{"formula": "amorphous InGaO_x (In/Ga = 2/1)", "case": "O atom (bonded to 3 In; 2.59 Å from the defect) at an O vacancy holding two H (charge 0; as two H on metals; the missing O was bonded to 1 In and 2 Ga; nearest metals Ga at 2.0 Å, Ga at 2.1 Å, In at 2.4 Å, In at 2.9 Å and Ga at 3.6 Å)", "xc": "LAK on r²SCAN geometries", "remark": "such values missed their lab check; a learned potential made the glass", "electric quadrupole coupling constant C_Q of the O-17 nucleus [MHz]": 5.50}